First-principles data

1. AgAl4Co4Cu (No. 6): HISS (remark: doubtful: the cell isn't fully relaxed) net moment 0.71 μB per atom
2. Co2FeLa (No. 12): HSE06 hybrid DFT net moment 1.48 μB per atom
3. GaGd2Ir3 (No. 166): HSE06 hybrid DFT net moment 2.36 μB per atom
4. Mg3NiO4 (Pm-3m), +3% uniaxial strain along [110], other dimensions held: r2SCAN meta-GGA net moment 0.00 μB per atom
5. GaMn2Ti (No. 225), -1.2% biaxial strain in the (001) plane: DFT-LDA (remark: doubtful) net moment 0.74 μB per atom
6. B2 MnNi (No. 221), +1.6% uniaxial strain along [110]: rSCAN net moment 2.39 μB per atom
7. Bi2CuO6Ru (No. 146), at 6 GPa: optPBE-vdW (remark: not the ground state) net moment 0.27 μB per atom
8. HfN2V (No. 141): AM05 (remark: not the ground state) net moment 0.29 μB per atom
9. MnAu4 (C2/m): HSEsol (remark: not the ground state) net moment 0.00 μB per atom [experiment: MnAu4 (Ni4Mo type, I4/m): saturation moment per atom 0.83 μB (extrapolated to 0 K)]
10. BaMnO6SrW (No. 216): PBEsol+U net moment 0.50 μB per atom
11. F6HfV (No. 225): LDA+U net moment 0.38 μB per atom
12. theta-MnN (I4/mmm): EV93 net moment 0.00 μB per atom
13. MnPd5 (No. 189), +6.75% shear strain between [1-100] and [11-20]: r2SCAN meta-GGA (remark: not the ground state) net moment 0.94 μB per atom
14. FeIn (No. 65): SOGGA11 net moment 1.00 μB per atom
15. InFeBr6 (P-1): PBEsol+U net moment 0.00 μB per atom
16. Co4HfIr (No. 216): r2SCAN meta-GGA net moment 1.19 μB per atom
17. MgMn2P2 (P-3m1): LDA+U net moment 0.31 μB per atom
18. Mn6InGaC2 (Fm-3m): HISS net moment 2.40 μB per atom
19. MnFe2CuN (P4/mmm): DFT-LDA net moment 1.20 μB per atom
20. ScNiF6 (R-3): r2SCAN meta-GGA net moment 0.38 μB per atom
21. BaF6NiZn (No. 149): PBEsol+U net moment 0.22 μB per atom
22. Al4CoCuIr2 (No. 21): TPSS net moment 0.17 μB per atom
23. manganese gallium selenide (No. 82), -1.2% biaxial strain in the (001) plane: B3LYP net moment 0.71 μB per atom
24. Co2PSiY (No. 107): WC net moment 0.20 μB per atom
25. IrO4Pd (No. 65): BLYP net moment 0.04 μB per atom
26. Co2Ir (No. 187), on the lattice of Ru2Ir: r2SCAN meta-GGA net moment 1.52 μB per atom
27. molybdenum diarsenide (No. 205): GGA-PBEsol net moment 0.66 μB per atom
28. CoNb4RuTa4 (No. 65): r2SCAN meta-GGA net moment 0.11 μB per atom
29. AgCoTi4 (No. 123): rMS-RPBEl net moment 0.09 μB per atom
30. CoIr3W2 (No. 166), on the lattice of Nb2CoIr3: DFT-LDA net moment 0.20 μB per atom
31. HfI6V (No. 12), -0.75% biaxial strain in the (0001) plane: HSE06+D3(BJ) net moment 0.00 μB per atom
32. infinite-layer LaNiO2, -3% biaxial strain in the (100) plane, other dimensions held: GGA-PBEsol net moment 0.00 μB per atom